First-principles data

1. Ge$_{2}$SiS$_{4}$ (space group P2$_{1}$/c), excess electron self-trapped as a small polaron: r²SCAN+rVV10 trapping energy 0.52 eV, level below conduction band 1.52 eV, distortion energy 1.00 eV
2. calcite-type indium(III) borate (space group R$\bar{3}$c), small hole polaron: r2SCAN meta-GGA trapping energy 0.49 eV, level above valence band 1.46 eV, distortion energy 0.97 eV
3. benitoite-type BaSnSi3O9, self-trapped hole polaron: r2SCAN meta-GGA trapping energy 0.74 eV, level above valence band 2.05 eV, distortion energy 1.31 eV, hopping barrier 0.17 eV
4. Mg$_{2}$BO$_{3}$F (space group Pnma), small hole polaron: r2SCAN meta-GGA trapping energy 1.24 eV, level above valence band 2.71 eV, distortion energy 1.47 eV, hopping barrier 0.20 eV
5. orthorhombic lanthanum orthotantalate, excess electron self-trapped as a small polaron: r2SCAN meta-GGA (remark: The perfect crystal gains by a distortion that a defect or a carrier set off in another calculation, so it is probably unstable at 0 K, and these numbers are for the undistorted form; no self-trapped carrier was found) trapping energy 0.00 eV
6. ordered Mg$_{0.75}$Zn$_{0.25}$O (space group Cm), excess electron self-trapped as a small polaron: r2SCAN meta-GGA (remark: no self-trapped carrier was found) trapping energy 0.00 eV
7. Ge$_{3}$F$_{8}$ (space group P2$_{1}$/c), small hole polaron: r²SCAN+rVV10 trapping energy 1.51 eV, level above valence band 3.51 eV, distortion energy 2.00 eV, hopping barrier 0.57 eV
8. TiPt$_{3}$Na$_{4}$O$_{8}$ (space group C2/m), excess electron self-trapped as a small polaron: r2SCAN meta-GGA trapping energy 0.26 eV, level below conduction band 0.92 eV, distortion energy 0.66 eV